the asymmetric 61.9° grain boundary (1 -5 5)/(-7 -1 1) (Σ17) in fcc Ir was studied in r²SCAN, where its excess volume per area equals 0.22 Å and its shortest Ir-Ir distance equals 2.56 Å.
the aqueous reaction H2O + H16O2Si10 (SMILES O[Si]1(O)[SiH]2[SiH2][SiH]3[SiH2][SiH]([SiH2]2)[SiH2][SiH]1[SiH2]3) → H18O3Si10 (SMILES O[Si](O)(O)[SiH]1[SiH2][SiH]2[SiH2][SiH2][SiH2][SiH]([SiH2]2)[SiH2]1) (un-ionized molecules at 1 M in pure water, without explicit solvation) was studied in PBE0-D3(BJ)/SMD//B3LYP-D4 (remark: checked against only a few measurements), where its Gibbs energy of reaction at 25 °C equals -58.4 kJ/mol.
Within ωB97M-V/SMD//B3LYP-D4, the second transition state in the aqueous cleavage of the Si-N bond of Si(NHSiH3)3-NH2 (a cluster model of silicon nitride) by OH⁻ with N(CH3)4⁺ (3 further explicit waters, etchant at 1 mol/L, its parts already together, associative path; at this point: H transfer) is found to have a Si-N Wiberg bond order (bond to the leaving group) of 0.52, an intrinsic atomic orbital charge on the central Si of 1.69 e and an intrinsic atomic orbital charge on the leaving N of -0.91 e.
rutile TiO2 with 1 Be for Ti and 1 O vacancy in 12 formula units (lowest arrangement found, stress-free, space group P1, the ideal rutile cell's axes a ≤ b) was studied in PBEsol on r2SCAN+rVV10 geometries (remark: not checked against measurements), where its mean Born effective charge of Ti along a equals 5.68 e, its mean Born effective charge of Ti along b equals 5.64 e, its mean Born effective charge of Ti along c equals 6.88 e, its mean Born effective charge of Be along a equals 2.37 e, its mean Born effective charge of Be along b equals 1.74 e and its mean Born effective charge of Be along c equals 2.62 e.
Within optB88-vdW//rev-vdW-DF2, Mo((CH3)3CN)(N(CH3)2)2 adsorbed on Mo(110) precovered with 9.1 O per nm² (cell cross-section 1.75 nm^2) (remark: the same calculation in rev-vdW-DF2 missed its lab check on clean surfaces) is found to have a formation energy (against Mo(s), CH4(g), NH3(g) and H2(g)) of 3.86 eV and a change in adsorption energy from the clean surface (positive if weaker) of 0.68 eV.
A surface Hf atom (bonded to 6 O, and to N of the adsorbate; 0.9 Å below the adsorbate-free surface's top heavy atom; one of 3 alike) beside the adsorbed product of the step Hf(NMe2)4 → Hf(NMe2)3* + NMe2* on pristine (-111) facet of m-HfO2 (surface concentration Γ = 0.76 nm⁻²) was studied in r2SCAN ΔSCF on r2SCAN+rVV10 geometries (remark: its lab check passed, but had no case like this; the product may have lower forms; less sure for a transition metal in a compound), where its core-level Hf 4f7/2 binding-energy shift (relative to the substrate's own line) equals -0.04 eV, its initial-state part of the Hf 4f7/2 shift (relative to the substrate's own line) equals -0.02 eV and its final-state (screening) part of the Hf 4f7/2 shift (relative to the substrate's own line) equals -0.02 eV.
Within LC-ωPBE, an N DB with two Ga back bonds and one Al back bond near the Si3N4/Al0.25Ga0.75N interfaces on the polar faces (0.9 Å into the Al0.25Ga0.75N from interface 2, the N face, (000-1), of Al0.25Ga0.75N against Si3N4, total charge 0, reaction: N• + H2 → N-H + H) (remark: one path at one site in one model; the released atom ends up bonded, not free; an end point may not be fully relaxed; the path dips below its end; not checked against measurements) is found to have a reaction energy (final less initial state) of -0.56 eV.
CH2CNH/RuAl(100) (Al-terminated) was studied in detailed balance with unit sticking on optB88-vdW//rev-vdW-DF2 (remark: the same calculation in rev-vdW-DF2 missed its lab check on binding energies), where its log10 of the desorption rate constant in s⁻¹ (200 °C) equals -7.7, its log10 of the desorption rate constant in s⁻¹ (300 °C) equals -3.2 and its log10 of the desorption rate constant in s⁻¹ (400 °C) equals 0.0.
The etch step (*O)3SiH + HCl(g) → (*O)2SiHCl + *OH (HCl breaking the Si-O back bond) on hydroxylated (101) face of α-cristobalite (SiO2) bearing 4.9 Q³ silanols per nm² (supercell cross-section 1.63 nm²) was studied in HSE06-D3(BJ)//r2SCAN+rVV10, where its calculated gap of the thin slab with its surface states (before the step) equals 7.72 eV, its highest occupied level of the slab (before the step, relative to vacuum) equals -9.00 eV, its lowest unoccupied level of the slab (before the step, relative to vacuum) equals -1.27 eV, its calculated gap of the thin slab with its surface states (at the transition state) equals 6.50 eV and its calculated gap of the thin slab with its surface states (with the products adsorbed) equals 7.17 eV.
the gas-phase dissociative ionization e⁻ + Ti(MeCp)F3 → Ti(MeCp)F2⁺ + F + 2 e⁻ was studied in r2SCAN-D4//ωB97X-D3(BJ) (remark: not checked against measurements), where its thermochemical threshold energy at 0 K equals 13.00 eV.
Within r²SCAN, an O atom (bonded to 4 In; 2.97 Å from the defect) at an O vacancy holding one H (charge +1; as H on metal; the missing O was bonded to 3 In; nearest metals In at 2.1 Å, In at 2.3 Å, In at 3.1 Å, In at 3.7 Å and In at 3.9 Å) in amorphous form of In2O3 (remark: not checked against measurements; a learned potential made the glass; includes a lasting rearrangement of the glass; without the cell's charged background, about 0.2 eV higher per unit of positive charge; with the core hole its sign may differ) is found to have an initial-state O 1s binding-energy shift (relative to its element's mean in the defect-free film) of 0.20 eV and an initial-state O 1s binding-energy shift (relative to the same atom without the defect) of 0.12 eV.
Within LAK on r2SCAN geometries, an O atom (bonded to 2 In and 2 Zn; 3.41 Å from the defect) at interstitial H (charge +1; as a hydroxyl; nearest metals In at 2.6 Å, In at 2.7 Å, Zn at 2.8 Å, Zn at 3.0 Å and In at 3.1 Å) in InGaZnO4 (amorphous, low density, 5.53 g/cm³) (remark: such values missed their lab check; a learned potential made the glass) is found to have a quadrupole coupling C_Q of ¹⁷O of -1.17 MHz.
Within transition-state theory on PBE0-D3(BJ) on r2SCAN+rVV10 geometries, one HCl molecule in a-SiOC (9 at.% C, H-free, Si42C10O64 supercell) (remark: not checked against measurements; the glass is a bond-switching model; may hold only below about 10^4 Pa; for the intact gas, which may also react with the glass; uncertain by an order of magnitude or more; a real film may be far more permeable; in some cells the top is approximate, as no saddle converged) is found to have a log10 of the permeability in mol/(m s Pa) (dilute gas, 25 °C, median over 5 cells) of -27.5.
The reaction NH2* + aniline → NHPh* + NH3 (surface group's replacement) on NH2-functionalized Si(100)-(2×1) with one NH2/H pair on each dimer, identically oriented throughout the row (slab area 1.18 nm² per cell) was studied in HSE06-D3(BJ)//r2SCAN+rVV10 (remark: its k-points omit Γ, so the gap may be too wide), where its lowest unoccupied level of the slab (after the step, with any gaseous product gone, relative to vacuum) equals -2.90 eV.
the isolated neutral Br–Ir diatomic system (for the lowest-energy unrestricted determinant found) was studied in scalar-relativistic r2SCAN, where its expectation value of S² (0.35 Å apart) equals 0.00, its expectation value of S² (0.4 Å apart) equals 0.00, its expectation value of S² (0.45 Å apart) equals 0.00, its expectation value of S² (0.5 Å apart) equals 0.00, its expectation value of S² (0.6 Å apart) equals 0.00 and its expectation value of S² (0.7 Å apart) equals 0.00.
Within transition-state theory on HSE06-D3(BJ)//r2SCAN+rVV10, the reaction SiH4(g) → SiH3* + H* (dissociative adsorption; SiH3 goes to the As atom and H to the Ga atom) at two top atoms that surface each other across a trough (bare Ga and bare As) on unpassivated clean GaAs(110) surface (periodic surface cell, 1.35 nm²) (remark: r2SCAN+rVV10 missed its lab check on barriers) is found to have a log10 of the rate of crossing the barrier in s⁻¹ (from the gas at 1 Torr, per free site, 400 °C) of 1.5, a log10 of the rate of crossing the barrier in s⁻¹ (from the gas at 1 Torr, per free site, 550 °C) of 1.6, a log10 of the rate of crossing the barrier in s⁻¹ (from the gas at 1 Torr, per free site, 700 °C) of 1.7, a log10 of the rate constant of crossing the barrier in s⁻¹ (from the adsorbed state, 400 °C) of 7.6, a log10 of the rate constant of crossing the barrier in s⁻¹ (from the adsorbed state, 550 °C) of 8.2 and a log10 of the rate constant of crossing the barrier in s⁻¹ (from the adsorbed state, 700 °C) of 8.6.
A Be_Al center in corundum (Al2O3) (q = +3, Be relaxed off-site, no electron–phonon scattering, defect density 1e20 cm⁻³, isotropic average) was studied in PBEsol (partly with r2SCAN force constants) + T-matrix and Boltzmann transport (remark: the same calculation in r2SCAN missed its lab check on dopants that give free carriers; the defect's scattering is probably a little low), where its lattice thermal conductivity at 300 K (free paths limited by boundaries to 20 nm) equals 9.91 W/(m K), its lattice thermal conductivity at 300 K (free paths limited by boundaries to 100 nm) equals 15.3 W/(m K) and its lattice thermal conductivity at 300 K (free paths limited by boundaries to 1000 nm) equals 22.2 W/(m K).
Within dielectric-dependent range-separated hybrid r2SCAN, Ta on Mo's site in free-standing monolayer 2H-MoSe2 (remark: such values missed their lab check) is found to have a transition level above valence band (0/-1) of 0.83 eV, a transition level below conduction band (0/-1) of 1.60 eV and a transition level relative to the vacuum level (0/-1) of -5.15 eV.
A Va_P center in InP (indium phosphide) (M_tot = 0 μ_B at q = +3, M_tot = 1 μ_B at q = +2) was studied in r2SCAN + one-dimensional multiphonon theory with HSE06 coupling (remark: one charge is never the lowest (negative U); other routes probably dominate; such values missed their lab check badly, and real capture can be far faster), where its direct multiphonon capture cross-section at 300 K (hole capture at charge +2) equals 1.1e-20 cm².
Within ωB97X-D3(BJ), gaseous Zr(O)H⁻ (singlet, anion of: hydridooxozirconium) is found to have a harmonic wavenumber (mode 1 of 3 in ascending order) of 498 cm-1, a harmonic wavenumber (mode 2 of 3 in ascending order) of 934 cm-1 and a harmonic wavenumber (mode 3 of 3 in ascending order) of 1455 cm-1.
Within r²SCAN, (O2)_i in amorphous In–Ga–Zn–O (In:Ga:Zn = 1:3:6) (charge -1, as a superoxide ion, with O bonded to Ga at 2.20 Å, In at 2.51 Å, and O bonded to Ga at 2.10 Å, In at 2.62 Å) (remark: a learned potential made the glass) is found to have a O-O bond length of 1.338 Å, a highest harmonic wavenumber of the defect's atoms, with the host held of 1150 cm-1 and a mean Bader charge of that O of -0.42 e.
Within GGA-PBEsol, wz-AlN:Sr,Zr with 12.5% Sr and 12.5% Zr as percentages of all cation sites (zero stress, single Al36Sr6Zr6N48 SQS, monodomain state) (remark: not checked against measurements) is found to have an elastic constant C11 of 260 GPa, an elastic constant C12 of 122 GPa, an elastic constant C13 of 106 GPa, an elastic constant C33 of 238 GPa and an elastic constant C44 of 74 GPa.
an anatase TiO2 supercell of 8 formula units with 1 Ti replaced by Zn and 1 O vacancy (stress-free Cm structure, most stable atomic arrangement found) was studied in HSE06 on r2SCAN+rVV10 geometries (remark: not checked against measurements), where its calculated band gap equals 3.91 eV.
the F_O defect in a-In-Ga-Zn-O with a cation ratio of In:Ga:Zn = 1:3:2 (where the host O had one 1.82 Å bond to Ga and three bonds to Zn of 1.99, 2.00 and 2.02 Å) was studied in HSE (remark: a learned potential made the glass; not checked against measurements; one site in one model), where its transition level below conduction band (+1/-1) equals -0.39 eV.
Within transition-state theory with Eckart tunneling on r2SCAN-D4//ωB97X-D3(BJ), the gas-phase reaction MoO2Br2 + HOSiH2OSiH2OH → MoO2(OSiH2OSiH2OH)Br + HBr (second reactant: a molecular model of a pair of neighbouring silanols; surface modeled: silica) (remark: not checked against measurements; a proton relay through the neighboring OH wasn't searched, and can be far lower; another of the model's groups binds in the highest saddle, which may lie too low) is found to have a log10 of the rate constant in cm³ molecule⁻¹ s⁻¹ (100 °C, high-pressure limit) of -17.0, a log10 of the rate constant in cm³ molecule⁻¹ s⁻¹ (200 °C, high-pressure limit) of -16.9, a log10 of the rate constant in cm³ molecule⁻¹ s⁻¹ (300 °C, high-pressure limit) of -16.9 and a log10 of the rate constant in cm³ molecule⁻¹ s⁻¹ (400 °C, high-pressure limit) of -16.8.
Within B2GP-PLYP-D3(BJ)//ωB97X-D3(BJ), the Rh(PF3)4⁺ + H + 2e⁻ channel in electron ionization of gaseous RhH(PF3)4 (remark: not checked against measurements) is found to have a thermochemical threshold energy at 0 K of 10.15 eV.
Within PBE0-D3(BJ)//ωB97X-D3(BJ), the gas-phase EI fragmentation pathway C2H5Cl + e⁻ → C2H5 + Cl⁺ + 2e⁻ (parent molecule: chloroethane) is found to have a thermochemical threshold energy at 0 K of 16.51 eV.
the gas-phase reaction HfI4 + cyclo[OSiH2OSiH2OSiH2] → Hf(OSiH2OSiH2OSiH2I)I3 (second reactant: a molecular model of a siloxane ring of three Si; surface modeled: silica) was studied in ωB97M-V//ωB97X-D3(BJ) (remark: not checked against measurements), where its activation enthalpy at 298 K (from separated reactants, singlet path) equals 53.4 kJ/mol.
Within r2SCAN-D4//ωB97X-D3(BJ), the gas-phase ion-pair formation e⁻ + SnMe(NH2)3 → SnMe(NH2)2⁺ + NH2⁻ + e⁻ (remark: not checked against measurements) is found to have a thermochemical threshold energy at 0 K of 8.77 eV.
An O atom (bonded to 1 In and 2 Ga; 2.81 Å from the defect) at interstitial H (charge -1; as H on metal; nearest metals In at 1.9 Å, Ga at 2.4 Å, In at 2.6 Å, Ga at 2.9 Å and In at 3.0 Å) in amorphous In-Ga oxide (In:Ga = 2:1) was studied in HSE06 on r2SCAN geometries (remark: such values missed their lab check; a learned potential made the glass; usually not the lowest form at this charge), where its quadrupole coupling C_Q of ¹⁷O equals -4.69 MHz.
H dopant at the coincidence-site-lattice interface between Rh(111) and two stacked graphene sheets (most stable interstitial site, one solute atom per 0.81 nm², matched at 13:16 surface cells, rotated by 13.9°, graphene strained by -1.6% and -1.6%) was studied in r2SCAN+rVV10 (remark: not checked against measurements; an idealized interface, with no sites tried inside the graphene), where its segregation energy from an interstitial site in bulk Rh (negative if bound) equals -0.78 eV.
the gas-phase EI fragmentation pathway WHCl2 + e⁻ → WCl2 + H⁺ + 2e⁻ was studied in B2GP-PLYP-D3(BJ)//ωB97X-D3(BJ) (remark: not checked against measurements; a ground state's spin is unsure), where its thermochemical threshold energy at 0 K equals 16.52 eV.